DFT results

compound & space group & theory & result \\
\hline
La$_{4}$Ge$_{2}$Bi & I$\bar{4}$2d, No. 122 & r2SCAN & La atomic magnetic moment μ(La) 0.07 Bohr magnetons \\
CmCuZnAs$_{2}$ & P3m1, No. 156 & r2SCAN & μ$_{Cm}$ 6.75 Bohr magnetons \\